Q: What does r²SCAN+U give for Ca2VO3 (space group Immm, #71)?
A: The enthalpy of formation is -2.9 eV/atom.

Q: What does r²SCAN, from the optical spectrum give for TmAg2In (space group Fm-3m)?
A: The Drude plasma frequency is 5.09 eV.

Q: What does r2SCAN meta-GGA give for Zr4Ga3Ge (space group Pmm2, #25)?
A: The r2SCAN resistivity of a square wire of width 8 nm at 300 K, including any spin-orbit correction is 21.0 μΩ-cm, the electron transport relaxation time τ_tr at 300 K (Drude model, r2SCAN, incl. any SOC correction) is 14.1 fs, the phonon-limited electrical resistivity at 77 K from the Ziman formula is 3.22 μΩ-cm, the Drude plasma energy at the r2SCAN level, with any correction for the spin-orbit interaction is 3.91 eV, the temperature coefficient of the phonon-limited resistivity at 300 K (r2SCAN, with any spin-orbit correction) is 0.367 % per K and the resistivity along the most resistive direction divided by that along the least resistive (r²SCAN, any spin-orbit correction included) is 3.19.

Task: estimate the AMSET without the carriers' screening of phonons (r²SCAN's bands fitted to HSE06's, with spin-orbit coupling) result for ZnBeGe2N4 (space group I-4, #82).
Answer: AMSET-calculated electron mobility μ_e at 900 K 49 cm² V⁻¹ s⁻¹, peak n-type thermoelectric power factor S²σ at 900 K from AMSET 5.0 μW/(cm K²), Seebeck coefficient calculated with AMSET at 900 K and an electron concentration of 10¹⁹ cm⁻³ -250 μV K⁻¹, maximum figure of merit zT under electron doping at 900 K using an assumed lattice thermal conductivity 0.33, electron mobility μ_e at 900 K along the second-highest-mobility axis (AMSET) 48 cm² V⁻¹ s⁻¹ and Fröhlich scattering rate for electrons in the pristine material at 900 K 114.3 per ps